Relaxed structures from a DFT study of C on O's site in MgO (Fm-3m)

They can include metastable forms and reference structures, such as a clean host or a free molecule. Learned potentials proposed many of the starting structures, and made any amorphous part.

A periodic cell (CMg80O79, charge -2), relaxed in HSE06:
160
Lattice="4.2038 8.4076 -8.4076 8.4076 8.4076 4.2038 8.4076 -8.4076 4.2038" pbc="T T T"
Mg 4.204 6.305 -6.302
O 6.311 6.291 -6.299
Mg 6.289 8.423 -6.32
O 8.422 8.403 -6.295
Mg 8.407 10.51 -6.3
O 8.422 12.616 -6.295
O 8.395 2.102 -4.207
Mg 10.556 2.102 -4.205
Mg 4.204 4.202 -4.198
O 6.307 4.203 -4.206
Mg 8.406 4.207 -4.206
O 10.43 4.283 -4.205
O 4.206 6.287 -4.186
Mg 6.303 6.311 -4.206
O 8.39 6.324 -4.201
Mg 10.505 6.306 -4.204
O 6.31 8.404 -4.186
Mg 8.402 8.41 -4.204
O 10.512 8.411 -4.199
O 8.428 10.509 -4.179
Mg 10.509 10.509 -4.197
O 10.512 12.608 -4.199
O 2.184 2.102 -2.181
O 8.39 -0.004 -2.098
Mg 10.524 0.016 -2.118
Mg 4.207 2.102 -2.102
O 6.306 2.102 -2.102
Mg 8.404 2.102 -2.101
Mg 12.61 2.102 -2.149
O 4.222 4.208 -2.106
Mg 6.306 4.206 -2.102
O 8.39 4.208 -2.098
Mg 10.524 4.188 -2.118
Mg 14.697 4.188 -2.117
O 6.306 6.306 -2.102
Mg 8.41 6.301 -2.105
O 10.503 6.32 -2.096
Mg 12.611 6.306 -2.098
O 14.719 6.32 -2.095
Mg 6.306 8.405 -2.102
O 8.41 8.409 -2.1
Mg 10.511 8.405 -2.098
O 12.616 8.411 -2.105
Mg 14.717 8.405 -2.103
Mg 8.411 10.509 -2.095
O 10.519 10.509 -2.101
Mg 12.618 10.51 -2.102
O 14.714 10.51 -2.112
Mg 10.511 12.614 -2.098
O 12.616 12.608 -2.105
Mg 14.717 12.614 -2.103
O 12.61 -0.079 -2.022
O 10.427 2.102 -2.023
O 14.792 2.102 -2.02
O 12.61 4.283 -2.022
Mg 6.309 -2.107 0.002
O 8.405 -2.083 -0.018
Mg 10.509 -2.102 0
O 2.182 -0.079 0.001
Mg 4.205 -0.003 0.002
O 6.304 0.001 0.002
Mg 8.407 0.002 -0.006
O 10.499 -0.005 0.014
Mg 12.609 -0.003 0.002
Mg 2.055 2.102 0.001
O 4.216 2.102 0.004
Mg 6.298 2.102 0.003
O 8.382 2.102 0.021
Mg 10.503 2.102 0
O 12.608 2.102 0.012
Mg 14.714 2.102 0.004
Mg 4.205 4.207 0.002
O 6.304 4.203 0.002
Mg 8.407 4.202 -0.006
O 10.499 4.209 0.014
Mg 12.609 4.207 0.002
O 14.718 4.208 0.018
Mg 16.809 4.202 0
Mg 6.309 6.311 0.002
O 8.405 6.287 -0.018
Mg 10.51 6.306 0
O 12.614 6.324 0.018
Mg 14.71 6.301 -0.002
O 16.797 6.287 0.002
Mg 18.913 6.305 0
O 18.837 8.328 -0.001
Mg 8.41 8.404 -0.001
O 10.52 8.403 -0.014
Mg 12.612 8.41 0.006
O 14.715 8.409 -0.002
Mg 16.814 8.404 -0.002
Mg 10.516 10.509 0
O 12.637 10.509 -0.021
Mg 14.721 10.509 -0.003
O 10.52 12.616 -0.014
O 8.408 -4.125 2.022
O 8.408 8.329 2.022
Mg 6.322 -4.22 2.116
Mg 10.495 -4.22 2.118
Mg 4.204 -2.102 2.102
O 6.3 -2.088 2.095
Mg 8.408 -2.101 2.098
O 10.516 -2.088 2.096
Mg 12.609 -2.107 2.105
Mg 6.302 -0.003 2.103
O 8.403 0.004 2.105
Mg 10.508 -0.003 2.098
O 12.609 0.001 2.101
O 6.305 2.102 2.112
Mg 8.401 2.102 2.102
O 10.5 2.102 2.101
Mg 12.608 2.102 2.095
O 14.713 2.102 2.102
Mg 6.302 4.207 2.103
O 8.403 4.2 2.105
Mg 10.508 4.207 2.098
O 12.609 4.203 2.1
Mg 14.713 4.206 2.102
O 16.817 4.203 2.103
O 6.3 6.291 2.095
Mg 8.407 6.305 2.098
O 10.516 6.291 2.096
Mg 12.609 6.311 2.105
O 14.713 6.306 2.102
Mg 16.817 6.311 2.099
O 18.91 6.291 2.108
Mg 10.495 8.423 2.118
O 12.629 8.404 2.098
Mg 14.713 8.405 2.102
Mg 8.408 -8.36 4.204
C 8.408 -6.306 4.204
Mg 8.407 -4.251 4.204
O 10.59 -4.125 4.205
O 8.408 -2.09 4.204
Mg 10.513 -2.101 4.204
O 12.629 -2.083 4.201
Mg 8.408 -0.007 4.204
O 10.507 0.004 4.199
Mg 12.617 0.002 4.204
O 14.709 -0.004 4.186
O 8.408 2.102 4.204
Mg 10.51 2.102 4.197
O 12.59 2.102 4.179
Mg 14.713 2.102 4.2
O 16.819 2.102 4.192
Mg 8.408 4.211 4.204
O 10.507 4.2 4.199
Mg 12.617 4.201 4.204
O 14.709 4.208 4.186
Mg 16.817 4.207 4.202
O 8.408 6.293 4.204
Mg 10.513 6.305 4.204
O 12.629 6.287 4.201
O 14.634 2.102 6.224
Mg 12.611 -2.102 6.306
O 12.597 -0.005 6.295
Mg 14.729 0.016 6.32
Mg 12.612 2.102 6.3
O 12.597 4.209 6.295
Mg 16.816 2.102 6.353

A periodic cell (CMg80O79, charge +2, net moment 2 μB), relaxed in HSE06:
160
Lattice="4.2038 8.4076 -8.4076 8.4076 8.4076 4.2038 8.4076 -8.4076 4.2038" pbc="T T T"
O 8.403 4.2 -6.3
Mg 4.211 6.298 -6.299
O 6.316 6.303 -6.303
Mg 6.291 8.41 -6.301
Mg 8.372 10.52 -6.277
Mg 10.515 2.1 -4.2
O 12.602 2.106 -4.203
O 2.116 4.194 -4.187
Mg 4.218 4.187 -4.186
O 6.311 4.151 -4.151
Mg 8.399 4.191 -4.191
O 10.488 4.202 -4.203
O 4.221 6.292 -4.192
Mg 6.31 6.331 -4.218
O 8.404 6.301 -4.202
Mg 10.5 6.302 -4.2
O 6.312 8.413 -4.214
Mg 8.4 8.416 -4.192
O 10.504 8.411 -4.189
Mg 12.61 8.407 -4.202
O 8.408 10.511 -4.196
Mg 10.508 10.528 -4.169
O 10.513 12.626 -4.177
Mg 12.618 12.617 -4.194
O 12.612 14.713 -4.196
O 8.344 2.082 -4.147
Mg 14.712 8.384 -2.152
O 14.717 10.511 -2.151
O 8.436 -0.043 -2.136
Mg 10.54 -0.02 -2.112
O 12.615 -0.006 -2.1
O 2.092 2.095 -2.096
O 10.515 2.096 -2.095
Mg 12.609 2.101 -2.099
O 14.703 2.099 -2.101
O 4.269 4.148 -2.084
O 8.344 4.149 -2.085
Mg 10.514 4.201 -2.102
O 12.605 4.202 -2.112
Mg 14.704 4.191 -2.119
Mg 6.308 4.395 -2.092
Mg 8.419 6.338 -2.1
O 10.496 6.296 -2.106
Mg 12.599 6.298 -2.119
O 14.709 6.294 -2.129
O 6.31 6.357 -2.107
O 8.41 8.417 -2.103
Mg 10.503 8.41 -2.103
O 12.607 8.409 -2.111
Mg 8.409 10.51 -2.096
O 10.525 10.513 -2.084
Mg 12.606 10.507 -2.125
Mg 10.523 12.608 -2.087
O 12.63 12.599 -2.084
Mg 14.719 12.625 -2.124
Mg 4.116 2.048 -2.049
Mg 8.494 2.048 -2.048
O 6.306 1.396 -1.399
C 6.306 0.422 -0.423
Mg 14.716 10.497 -0.188
Mg 14.712 6.219 -0.086
O 14.714 8.411 -0.081
Mg 6.304 -2.205 -0.028
O 8.383 -2.083 -0.01
Mg 10.531 -2.116 0.003
O 2.082 0 -0.003
Mg 4.088 0.002 -0.005
Mg 8.523 0 -0.005
O 10.531 -0.002 0
Mg 12.619 0.004 0
Mg 2.069 2.116 0.014
O 4.176 2.138 0.038
O 8.433 2.138 0.039
Mg 10.537 2.118 0.02
O 12.611 2.103 0
Mg 14.707 2.099 -0.001
Mg 4.168 4.237 0.008
Mg 8.442 4.239 0.012
O 10.513 4.212 -0.005
Mg 12.607 4.196 -0.008
O 14.713 4.183 -0.019
Mg 16.816 4.198 0.008
O 6.306 4.285 -0.007
O 8.409 6.315 -0.006
Mg 10.509 6.306 -0.007
O 12.62 6.299 -0.016
O 16.806 6.3 -0.008
Mg 18.925 6.316 0.016
Mg 6.308 6.355 0.019
Mg 8.406 8.416 -0.003
O 10.506 8.41 -0.01
Mg 12.577 8.393 -0.035
Mg 16.851 8.395 -0.032
O 18.922 8.412 -0.002
Mg 10.502 10.506 0.005
O 12.679 10.488 0.058
Mg 6.304 2.403 0.277
Mg 14.714 8.125 1.801
Mg 6.298 -4.213 2.105
O 8.394 -4.198 2.097
Mg 10.496 -4.207 2.103
Mg 4.208 -2.098 2.096
O 6.299 -2.055 2.052
Mg 8.398 -2.099 2.091
O 10.512 -2.108 2.091
Mg 12.603 -2.072 2.101
O 4.228 0.01 2.077
O 8.379 0.009 2.074
Mg 10.522 0.002 2.106
O 12.611 0.006 2.098
Mg 14.714 0.021 2.1
Mg 8.438 2.113 2.13
O 10.514 2.103 2.108
Mg 12.614 2.102 2.102
O 14.714 2.1 2.099
O 4.213 4.213 2.103
O 8.396 4.215 2.109
Mg 10.508 4.206 2.103
O 12.606 4.198 2.098
Mg 14.712 4.166 2.085
O 16.823 4.196 2.11
O 14.713 6.226 2.072
O 6.305 6.326 2.113
Mg 8.409 6.315 2.106
O 10.5 6.299 2.099
Mg 12.576 6.273 2.089
Mg 16.85 6.272 2.096
O 18.932 6.295 2.115
O 8.404 8.409 2.099
Mg 10.48 8.388 2.083
O 12.584 8.365 2.065
Mg 6.302 0.028 2.199
O 6.304 2.132 2.177
Mg 6.306 4.286 2.188
Mg 8.396 -4.201 4.198
O 10.499 -4.197 4.191
O 8.39 -2.098 4.188
Mg 10.497 -2.102 4.188
O 12.608 -2.093 4.192
O 10.5 -0.005 4.186
Mg 12.613 0.007 4.195
O 14.714 0.011 4.206
O 8.409 2.104 4.205
Mg 10.515 2.104 4.19
O 12.612 2.101 4.198
Mg 14.714 2.097 4.202
O 16.815 2.102 4.21
O 10.514 4.213 4.2
Mg 12.605 4.19 4.197
O 14.709 4.185 4.204
Mg 16.819 4.187 4.206
Mg 10.495 6.299 4.2
O 12.635 6.327 4.193
Mg 12.611 -2.095 6.295
O 12.611 0.005 6.296
Mg 14.719 0.008 6.305
Mg 12.624 2.098 6.276
O 14.699 2.103 6.319
Mg 16.805 2.1 6.309
Mg 16.812 0 8.406

A periodic cell (CMg80O79, charge +5, net moment 1 μB), relaxed in HSE06:
160
Lattice="4.2038 8.4076 -8.4076 8.4076 8.4076 4.2038 8.4076 -8.4076 4.2038" pbc="T T T"
O 6.528 10.241 -6.577
O 6.317 6.302 -6.351
Mg 4.157 6.252 -6.317
Mg 6.095 8.188 -6.031
Mg 8.669 10.777 -6.047
O 8.377 6.352 -4.254
O 10.451 8.426 -4.257
O 8.384 2.105 -4.19
Mg 10.451 2.115 -4.218
O 12.614 2.061 -4.195
O 2.114 4.204 -4.205
Mg 4.204 4.203 -4.222
O 6.293 4.194 -4.191
Mg 8.393 4.185 -4.192
O 10.494 4.213 -4.211
Mg 12.547 4.281 -4.208
O 4.226 6.313 -4.215
Mg 10.486 6.322 -4.216
O 6.319 8.419 -4.153
O 8.387 10.498 -4.177
O 10.499 12.605 -4.223
Mg 6.303 6.241 -4.127
Mg 10.572 10.506 -4.143
Mg 8.402 8.407 -4.049
O 12.619 0.009 -2.154
Mg 4.199 2.096 -2.238
O 8.404 0.003 -2.096
Mg 10.465 -0.011 -2.098
O 2.119 2.06 -2.096
Mg 8.416 2.106 -2.107
O 10.49 2.102 -2.116
Mg 12.477 2.097 -2.117
Mg 6.297 4.187 -2.078
O 8.391 4.205 -2.097
Mg 10.489 4.212 -2.111
O 12.661 4.157 -2.134
Mg 14.712 4.369 -2.102
O 6.303 6.29 -2.077
Mg 8.404 6.291 -2.078
O 10.502 6.3 -2.126
Mg 12.598 6.33 -2.118
O 14.707 6.347 -2.104
Mg 16.82 6.364 -2.089
O 8.403 8.404 -2.071
Mg 10.514 8.403 -2.104
O 12.598 8.409 -2.124
Mg 14.714 8.423 -2.109
O 16.81 8.418 -2.095
Mg 8.414 10.522 -2.054
O 10.504 10.511 -2.109
Mg 12.62 10.502 -2.108
O 14.706 10.5 -2.098
Mg 16.804 10.496 -2.102
Mg 10.506 12.611 -2.1
O 12.611 12.609 -2.117
Mg 14.7 12.551 -2.091
O 16.805 12.582 -2.101
O 6.25 2.082 -2.041
O 4.187 4.156 -2.049
Mg 4.478 -0.219 -0.212
O 12.67 2.082 -0.063
Mg 12.625 8.396 -0.058
Mg 6.375 -2.161 0.006
O 8.421 -2.106 0.009
Mg 10.516 -2.098 -0.009
O 6.355 0.012 0.019
Mg 8.46 -0.009 -0.005
O 10.527 0.002 -0.015
Mg 6.465 2.105 0.007
O 8.446 2.108 0.003
Mg 10.513 2.104 -0.002
O 6.263 4.16 0.027
Mg 8.436 4.214 0
O 10.532 4.205 -0.012
Mg 12.623 4.189 -0.023
O 14.727 4.162 -0.046
Mg 4.209 4.368 0.004
Mg 6.321 6.328 0.013
O 8.418 6.302 0.017
Mg 10.515 6.285 -0.039
O 12.612 6.296 -0.017
Mg 14.707 6.329 0.001
O 16.797 6.311 0.007
Mg 18.885 6.299 0
Mg 8.399 8.403 -0.014
O 10.515 8.401 -0.05
O 14.699 8.414 0.007
Mg 16.8 8.415 -0.006
O 18.867 8.408 0
Mg 20.816 8.395 -0.015
Mg 10.506 10.522 -0.047
O 12.604 10.504 -0.023
Mg 14.715 10.505 -0.016
Mg 12.562 0.001 0.066
Mg 16.806 4.272 0.068
O 3.937 1.834 0.225
Mg 14.713 2.106 0.158
C 3.205 1.105 1.102
O 3.932 0.223 1.832
Mg 10.506 8.394 1.897
Mg 10.517 -4.132 2.045
Mg 12.608 6.248 2.045
Mg 14.776 8.409 2.049
Mg 6.303 -4.223 2.104
O 8.421 -4.209 2.122
Mg 4.194 -2.248 2.097
O 6.253 -2.053 2.083
Mg 8.433 -2.098 2.1
O 10.527 -2.091 2.094
Mg 12.615 -2.078 2.108
Mg 6.463 0.001 2.105
O 8.446 0.003 2.098
Mg 10.522 0.007 2.109
O 12.62 0.007 2.108
O 6.337 2.09 2.087
Mg 8.467 2.111 2.112
O 10.535 2.099 2.084
Mg 12.609 2.097 2.127
O 14.718 2.105 2.14
O 8.432 4.215 2.105
Mg 10.525 4.17 2.079
O 12.62 4.193 2.091
Mg 14.712 4.207 2.127
O 16.808 4.21 2.112
Mg 6.38 4.276 2.1
O 6.321 6.322 2.114
Mg 8.428 6.317 2.105
O 14.693 6.315 2.117
Mg 16.817 6.31 2.112
O 18.918 6.305 2.09
O 10.529 6.352 2.15
O 12.568 8.416 2.106
Mg 14.701 -0.01 2.16
O 8.472 8.417 2.158
Mg 10.296 -6.023 3.992
O 10.525 -4.145 4.217
O 8.39 -2.083 4.19
O 12.619 -2.062 4.212
Mg 10.503 -2.04 4.192
Mg 8.431 0.005 4.208
O 10.512 0.01 4.199
Mg 12.609 0.016 4.213
O 14.73 0.001 4.227
O 8.41 2.093 4.196
Mg 10.52 2.081 4.207
O 12.619 2.093 4.208
Mg 14.709 2.097 4.217
O 16.827 2.099 4.217
O 10.514 4.147 4.198
Mg 12.626 4.144 4.197
Mg 8.405 4.17 4.201
O 14.715 4.205 4.221
Mg 16.825 4.201 4.208
Mg 10.501 6.093 4.189
O 12.568 6.302 4.216
O 8.461 6.353 4.21
O 12.595 -4.167 6.292
Mg 14.68 0.005 6.294
O 14.715 2.095 6.317
Mg 16.768 2.097 6.261

A periodic cell (CMg80O79, charge +6), relaxed in HSE06:
160
Lattice="4.2038 8.4076 -8.4076 8.4076 8.4076 4.2038 8.4076 -8.4076 4.2038" pbc="T T T"
O 6.32 6.261 -6.356
Mg 4.213 6.291 -6.331
Mg 6.292 8.444 -6.302
O 8.383 8.42 -6.296
Mg 8.375 6.41 -6.201
O 8.402 2.095 -4.159
Mg 10.514 2.092 -4.198
Mg 4.199 4.199 -4.17
O 6.308 4.209 -4.151
O 10.5 4.204 -4.208
O 4.215 6.293 -4.216
Mg 6.299 6.311 -4.164
O 8.395 6.313 -4.187
Mg 10.5 6.301 -4.2
Mg 12.551 8.341 -4.223
O 6.28 8.423 -4.18
Mg 8.408 8.42 -4.185
O 10.505 8.4 -4.224
O 8.404 10.513 -4.195
Mg 10.458 10.497 -4.203
O 10.48 12.612 -4.22
Mg 12.444 12.611 -4.218
Mg 8.409 4.215 -4.142
O 10.516 2.094 -2.157
Mg 12.625 2.091 -2.168
Mg 10.505 4.217 -2.153
O 12.673 12.589 -2.172
Mg 6.324 0.035 -2.091
O 8.419 -0.005 -2.081
Mg 10.516 -0.022 -2.144
O 12.612 -0.009 -2.121
O 2.107 2.115 -2.107
Mg 4.201 2.124 -2.09
O 6.324 2.106 -2.074
Mg 8.399 2.097 -2.113
O 14.697 2.113 -2.094
O 4.212 4.194 -2.095
Mg 6.299 4.199 -2.083
O 8.422 4.202 -2.085
O 12.604 4.2 -2.136
Mg 14.718 4.2 -2.124
O 16.788 4.206 -2.086
O 6.309 6.305 -2.078
Mg 8.421 6.3 -2.093
O 10.525 6.307 -2.106
Mg 12.612 6.308 -2.129
O 14.698 6.293 -2.089
Mg 16.799 6.28 -2.087
Mg 6.39 8.335 -2.088
O 8.425 8.402 -2.089
Mg 10.518 8.413 -2.115
O 12.64 8.421 -2.122
Mg 8.471 10.499 -2.107
O 10.529 10.51 -2.121
Mg 10.514 12.614 -2.104
O 16.769 12.577 -2.067
Mg 14.713 8.327 -2.01
Mg 12.55 10.514 -2.024
O 14.733 10.528 -2.042
Mg 16.809 10.496 -1.912
Mg 14.698 12.619 -1.909
Mg 10.506 2.085 -0.223
Mg 12.613 4.204 -0.17
Mg 12.604 -0.069 -0.067
Mg 14.788 2.108 -0.063
Mg 8.352 4.195 -0.052
Mg 10.523 6.392 -0.071
O 8.439 -2.091 0.001
Mg 10.529 -2.141 -0.026
Mg 6.42 -1.991 -0.02
O 6.322 0.023 0.012
Mg 8.438 0.018 0.003
O 2.091 0.058 0
Mg 4.204 0.075 0.011
Mg 2.103 2.124 -0.008
O 4.198 2.116 0.008
Mg 6.267 2.111 -0.012
O 12.563 2.116 0.002
Mg 4.191 4.189 0
O 6.308 4.196 0.014
O 10.534 4.156 0.003
Mg 16.828 4.209 -0.008
Mg 6.305 6.279 0.005
O 8.43 6.296 0.028
Mg 14.704 6.287 0.026
O 16.796 6.307 0.007
Mg 18.891 6.318 -0.01
Mg 8.444 8.408 0
O 10.534 8.42 -0.01
Mg 12.617 8.44 0.003
O 14.71 8.391 0.029
Mg 16.811 8.389 0.032
O 18.907 8.402 -0.026
Mg 10.527 10.518 0.009
O 12.622 10.52 0.006
O 10.54 12.607 -0.02
O 10.532 0.049 0.051
O 8.478 2.113 0.061
O 14.653 4.182 0.066
O 12.594 6.256 0.054
Mg 14.699 10.5 0.07
Mg 12.931 1.84 1.852
Mg 10.257 4.534 1.851
O 8.413 -4.216 2.092
Mg 10.523 -4.227 2.106
O 10.513 -2.169 2.094
Mg 12.625 -2.171 2.096
O 6.266 -2.134 2.055
Mg 8.407 -2.143 2.095
Mg 10.496 -0.236 2.082
Mg 6.265 -0.005 2.098
O 8.457 0.042 2.105
O 12.561 -0.011 2.119
Mg 4.186 2.114 2.094
O 6.246 2.101 2.101
Mg 8.183 2.084 2.081
O 14.772 2.121 2.132
Mg 6.239 4.217 2.085
O 8.407 4.157 2.115
Mg 14.908 4.21 2.099
O 16.867 4.212 2.104
O 6.286 6.316 2.095
O 14.665 6.257 2.135
Mg 16.857 6.319 2.098
O 18.944 6.308 2.088
Mg 8.328 6.398 2.101
O 10.534 6.376 2.123
Mg 12.62 6.508 2.094
O 8.389 8.431 2.087
Mg 10.504 8.481 2.088
O 12.622 8.464 2.108
Mg 6.402 -4.228 2.196
O 12.259 3.852 2.294
C 11.721 3.317 3.319
O 12.242 2.276 3.841
O 10.69 3.849 3.849
O 10.522 -0.014 4.149
O 8.41 2.113 4.141
Mg 8.389 -8.374 4.187
O 8.39 -6.302 4.178
Mg 8.422 -4.213 4.201
O 10.501 -4.214 4.207
Mg 10.494 -2.171 4.213
O 8.399 -2.108 4.179
O 12.601 -2.144 4.207
Mg 12.605 -0.182 4.203
O 14.658 0.049 4.185
Mg 14.908 2.089 4.211
O 16.869 2.102 4.202
O 14.757 4.168 4.168
Mg 16.891 4.21 4.212
O 8.458 6.257 4.168
O 12.569 6.36 4.168
Mg 10.493 6.51 4.207
Mg 10.257 1.837 4.524
Mg 12.993 4.597 4.579
O 14.646 2.123 6.246
O 12.576 0.048 6.252
Mg 14.686 0.017 6.293
Mg 16.852 2.104 6.313

A periodic cell (CMg80O79, charge +5, net moment 1 μB), relaxed in HSE06:
160
Lattice="4.2038 8.4076 -8.4076 8.4076 8.4076 4.2038 8.4076 -8.4076 4.2038" pbc="T T T"
O 6.32 6.263 -6.352
O 8.388 4.192 -6.279
Mg 4.215 6.291 -6.329
Mg 6.3 8.43 -6.305
O 8.39 8.413 -6.299
Mg 8.398 6.373 -6.238
O 8.403 2.098 -4.173
Mg 10.514 2.096 -4.206
Mg 4.202 4.198 -4.18
O 6.311 4.206 -4.166
Mg 8.414 4.216 -4.157
O 10.505 4.205 -4.211
O 4.213 6.295 -4.216
Mg 6.305 6.309 -4.179
O 8.401 6.311 -4.194
Mg 10.506 6.305 -4.203
O 6.286 8.416 -4.189
Mg 8.41 8.412 -4.194
O 10.51 8.406 -4.216
Mg 12.564 8.354 -4.215
O 8.404 10.512 -4.198
Mg 10.465 10.498 -4.2
O 10.49 12.611 -4.218
Mg 12.478 12.606 -4.22
O 10.515 2.095 -2.152
Mg 12.625 2.09 -2.161
O 12.67 12.591 -2.165
Mg 6.321 0.022 -2.09
O 8.418 -0.004 -2.086
Mg 10.515 -0.021 -2.141
O 12.612 -0.01 -2.119
O 2.105 2.111 -2.107
Mg 4.202 2.117 -2.093
O 6.322 2.103 -2.079
Mg 8.399 2.097 -2.117
O 14.7 2.108 -2.095
O 4.212 4.195 -2.098
Mg 6.302 4.199 -2.089
O 8.42 4.201 -2.089
Mg 10.506 4.216 -2.149
O 12.604 4.198 -2.126
Mg 14.716 4.199 -2.118
O 16.792 4.206 -2.088
O 6.308 6.306 -2.085
Mg 8.418 6.302 -2.098
O 10.522 6.305 -2.103
Mg 12.612 6.305 -2.12
O 14.701 6.295 -2.09
Mg 16.801 6.286 -2.091
Mg 6.376 8.348 -2.096
O 8.422 8.403 -2.093
Mg 10.516 8.411 -2.111
O 12.634 8.415 -2.113
Mg 8.46 10.5 -2.108
O 10.527 10.511 -2.117
O 14.727 10.52 -2.051
Mg 10.513 12.613 -2.105
Mg 14.711 8.342 -2.025
Mg 12.562 10.51 -2.036
Mg 16.81 10.509 -1.948
Mg 14.713 12.615 -1.945
Mg 10.506 2.088 -0.205
Mg 12.608 -0.058 -0.057
Mg 14.777 2.103 -0.053
Mg 12.607 4.197 -0.137
Mg 10.517 6.378 -0.057
O 8.432 -2.091 0.002
Mg 10.525 -2.137 -0.023
Mg 6.381 -2.03 -0.002
O 2.096 0.041 -0.002
O 6.322 0.016 0.011
Mg 8.429 0.011 0.003
O 10.53 0.046 0.047
Mg 4.209 0.058 0.013
Mg 2.103 2.117 -0.008
O 4.199 2.111 0.006
Mg 6.273 2.107 -0.012
O 12.568 2.11 0.004
Mg 4.193 4.19 0
O 6.308 4.197 0.011
Mg 8.361 4.199 -0.045
O 10.526 4.161 0.005
Mg 16.824 4.208 -0.006
Mg 6.303 6.286 0.002
O 8.422 6.3 0.02
Mg 14.704 6.288 0.024
O 16.799 6.306 0.005
Mg 18.897 6.314 -0.009
Mg 8.433 8.411 -0.002
O 10.528 8.418 -0.008
Mg 12.616 8.431 0.006
O 14.711 8.392 0.024
Mg 16.812 8.393 0.023
O 18.91 8.401 -0.024
Mg 10.522 10.516 0.007
O 12.62 10.516 0.005
O 10.536 12.608 -0.018
O 8.472 2.111 0.056
O 14.657 4.183 0.061
O 12.594 6.257 0.053
Mg 14.701 10.499 0.058
Mg 12.886 1.883 1.89
Mg 10.297 4.486 1.889
O 8.41 -4.213 2.094
Mg 10.52 -4.225 2.104
O 10.515 -2.159 2.095
Mg 12.626 -2.162 2.094
O 6.296 -2.108 2.082
Mg 8.406 -2.136 2.099
Mg 10.502 -0.213 2.087
Mg 6.274 -0.007 2.101
O 8.462 0.047 2.107
O 12.568 -0.003 2.114
Mg 4.189 2.109 2.095
O 6.256 2.102 2.101
Mg 8.205 2.089 2.086
O 14.763 2.114 2.121
Mg 6.248 4.217 2.087
O 8.411 4.163 2.11
Mg 14.873 4.207 2.109
O 16.854 4.21 2.104
O 6.29 6.314 2.094
O 14.671 6.261 2.129
Mg 16.844 6.316 2.101
O 18.94 6.306 2.09
Mg 8.344 6.382 2.098
O 10.525 6.364 2.115
Mg 12.617 6.47 2.106
O 8.391 8.426 2.088
O 12.619 8.448 2.109
Mg 10.503 8.469 2.09
Mg 6.369 -4.208 2.163
O 12.343 3.934 2.328
C 11.612 3.205 3.206
O 12.34 2.324 3.936
O 10.732 3.935 3.934
Mg 8.394 -8.384 4.188
O 8.394 -6.305 4.181
Mg 8.417 -4.212 4.198
O 10.503 -4.214 4.207
Mg 10.497 -2.163 4.214
O 8.407 -2.105 4.188
O 12.602 -2.131 4.204
Mg 12.602 -0.146 4.198
O 10.521 -0.004 4.158
O 14.661 0.048 4.184
O 8.416 2.11 4.152
Mg 14.871 2.103 4.207
O 16.854 2.105 4.2
O 14.745 4.192 4.188
Mg 16.875 4.212 4.214
O 8.457 6.258 4.172
O 12.596 6.342 4.189
Mg 10.508 6.47 4.203
Mg 10.299 1.881 4.478
Mg 12.874 4.471 4.462
O 12.581 0.046 6.256
Mg 14.69 0.016 6.293
O 14.655 2.12 6.252
Mg 16.84 2.107 6.31
